Calculated properties

* Mg8In in I4/mmm, tetragonal: isotropic Eliashberg theory in r²SCAN isotropic Eliashberg Tc 0.0 K